r2SCAN+rVV10 run on CdSnSbP in Cc, No. 9 finished: mean Bader basin volume (Cd) = 23.9 Å³, mean Bader basin volume (Sn) = 26.3 Å³, mean Bader basin volume (Sb) = 38.4 Å³, mean Bader basin volume (P) = 29.1 Å³
r2SCAN shifted to the HSE06 gap with spin–orbit coupling run on KNaTeCl6 in P312, No. 149 finished: refractive index at 589 nm (across c) = 2.02, refractive index at 589 nm (along c) = 2.00
r²SCAN run on La2Ni5Ir5 in Pmmm finished: resistivity times mean free path along worst axis = 16.2 ×10⁻¹⁶ Ω m²
r2SCAN+rVV10 run on C16H6AuCuF10N2 in P1, No. 1 finished: field gradient Vzz (Cu) = -10.9 ×10²¹ V/m², field gradient's asymmetry (Cu) = 0.56, quadrupole coupling size (Cu) = 58.0 MHz, highest NQR line (Cu) = 30.4 MHz
r²SCAN run on CaTaIr in P4/nmm, No. 129 finished: plasma frequency = 3.99 eV, rms Fermi velocity = 4.99 ×10⁵ m/s, resistivity times mean free path = 16.0 ×10⁻¹⁶ Ω m², lowest plasma frequency = 1.99 eV, highest plasma frequency = 4.69 eV, resistivity times mean free path along best axis = 11.7 ×10⁻¹⁶ Ω m²
r2SCAN+rVV10 run on WS2 in P-6m2 finished: distance to the next valence band = 0.14 eV
HSE06 run on C16H18Cl2N2Pd in P-1, No. 2 finished: computed band gap = 3.4 eV
r²SCAN run on Ag6SeSCl2 in P1, No. 1 finished: electrons per atom (filled shells, Ag 4d) = 9.8, band centre from the valence band top (filled shells, Ag 4d) = -3.23 eV, electrons per atom (filled shells, Se 4p) = 4.8, band centre from the valence band top (filled shells, Se 4p) = -2.62 eV, electrons per atom (filled shells, S 3p) = 4.9, band centre from the valence band top (filled shells, S 3p) = -3.11 eV
r²SCAN run on Y2NiAg in P4/mmm, No. 123 finished: mean Bader charge (Y) = 1.53 e, mean Bader charge (Ni) = -1.69 e, mean Bader charge (Ag) = -1.37 e
r²SCAN run on ZnBe2Te3 in Cc, No. 9 finished: field gradient Vzz (Zn) = 0.43 ×10²¹ V/m², field gradient's asymmetry (Zn) = 0.56, quadrupole coupling size (Zn) = 1.25 MHz, highest NQR line (Zn) = 0.357 MHz
r²SCAN run on MgAu3Ga in Pmmn, No. 59 finished: states at the Fermi level per eV per atom of its element (Au 5d) = 0.087, states at the Fermi level per eV per atom of its element (Ga 4s) = 0.12, states at the Fermi level per eV per atom of its element (Ga 4p) = 0.54
r²SCAN run on Sr2Pd3CuGe4 in P-4m2, No. 115 finished: resistivity times mean free path along worst axis = 36.9 ×10⁻¹⁶ Ω m²